Calculations on an O atom (bonded to 1 In and 2 Ga; to 2 In and 2 Ga without the defect; 3.87 Å from the defect) at interstitial H (charge -1; as a hydroxyl; nearest metals Ga at 2.4 Å, Ga at 2.4 Å, In at 2.6 Å, In at 2.7 Å and In at 2.9 Å) in a-InGaZnO4 (cooling rate 3 K/ps) with r²SCAN (remark: such values missed their lab check; a learned potential made the glass; metals trap two of the electrons, and in HSE06 such forms are almost never as stable as charge +1) yield a quadrupole coupling C_Q of ¹⁷O of -4.61 MHz and a field-gradient asymmetry η of 0.77.